DFT results

Rh$_{2}$TaMg (P4/mmm) / DFT-r2SCAN / density of states within about 0.2 eV of the Fermi energy: 0.756 states/eV per atom / mean carrier speed at the Fermi energy: 3.534 10⁵ m/s
Pt2RhCu3 (P4/mmm) / r2SCAN+D3(BJ) / magnetic moment: 0.23 μ_B/atom
AlGa$_{2}$N$_{3}$ (P3m1), under 10 GPa pressure / DFT-r2SCAN (remark: without LO-TO splitting) / highest Γ-point phonon frequency: 811 cm^-1
CaCuZn2 (R3m) / DFT-PBEsol / volume per atom: 19.2 Å³ per atom